Computed values

| crystal | space group | system | theory | remark | result | expt. |
|---|---|---|---|---|---|---|
| rock-salt RbBr | Fm-3m | at 3 GPa | DFT (PBEsol) | - | shear modulus (Hill average) 8.43 GPa; Young's modulus (Hill average) 23.01 GPa; elastic constant C11 70.10 GPa; elastic constant C12 7.28 GPa; elastic constant C44 1.96 GPa | RbBr (Fm-3m) at ambient pressure: shear modulus = 6.5 GPa (298 K, Hill average of single-crystal elastic constants, ultrasonic), C12 = 4.8 GPa (single crystal); RbBr (NaCl structure, Fm-3m) at ambient pressure: Young's modulus = 16.71 GPa (polycrystal, 298 K, Voigt-Reuss-Hill average of single-crystal constants, from single-crystal elastic constants), C11 = 31.57 GPa (single crystal, 298 K, adiabatic, ultrasonic); RbBr (rock salt, Fm-3m) at ambient pressure: C44 = 3.85 GPa (single crystal) |
| LiAu5 | F-43m | - | DFT (PBE) | doubtful: it includes the strain energy of another functional's geometry | formation energy -0.13 eV/atom | - |